Computed values

bare Mo(110) versus amorphous Si3N4 with 4.3 NH2 and 4.3 NH per nm², initial uptake of tetrakis(dimethylamido)molybdenum after the inhibitor aniline (100 Pa; a layer with a one-molecule gap in each cell wherever it stays), precursor at 10 Pa
functional: transition-state theory on r²SCAN+rVV10 (no better than guessing on published processes)
remark: this method missed its lab check on sticking probabilities; first steps on ideal surfaces, not a film's selectivity; one patch of a glass that a learned potential made; the reference surface relaxed to a lower form; the slab has a lower form; this approach missed its lab check on selectivity; uptake on Mo(110) may be too high
log10(R_Mo(110)/R_Si<sub>3</sub>N<sub>4</sub>) for uptake at 150 °C: 5.2
log10(R_Mo(110)/R_Si<sub>3</sub>N<sub>4</sub>) for uptake at 250 °C: 4.0
log10(R_Mo(110)/R_Si<sub>3</sub>N<sub>4</sub>) for uptake at 350 °C: 2.9